orthorhombic AsGa₃InP₃ [Amm2]
functional: PBE+D3
computed VBM–CBM gap: 0.80 eV